Computed values

Nb1 S5 Te1 W2, 2D form; r2SCAN+SOC; density of states within about 0.4 eV of the Fermi level 0.347 states/eV per atom
B3 Ta1 Ti1 [No. 63], (001) surface plane, 7.7 Å thick; DFT-PBEsol; density of states within about 0.2 eV of the Fermi level 0.382 states/eV per atom